Computed values

Calculations on an In atom (bonded to 5 O at 2.06 to 2.21 Å) in amorphous In2O3 (defect-free, quenched sample 3) with r2SCAN with semicore states (remark: such values missed their lab check, which had only other elements; a learned potential made the glass) yield a quadrupole coupling constant C_Q of ¹¹⁵In of -237 MHz.
With RPBE ΔSCF on r2SCAN+rVV10 geometries, we obtain for a C atom (in C6H15NSi; bonded to 3 H and C; one of 4 alike) of reacted SiH3(NiPr2) (split into C6H16NSi (on N and Ta) and H (on Ta)) on clean (100) facet of the cubic polymorph of TaN (distorted structure) (adsorbed at an areal density of 0.65/nm²) (remark: its lab check passed, but had no case like this; the thin slab distorts; the surface is metastable, as it has a lower form; the slab is probably too thin, so it may be 0.4 eV off; other products may be lower; the hole is probably overscreened in this small cell) a C 1s BE (vs. E<sub>F</sub>, one-point calibration to experiment) of 285.78 eV.